DFT results

orthorhombic AlGaAsP (Pmm2, No. 25), periodic 1/1 multilayer | GLLB-SC | effective mass of electrons 0.33 m₀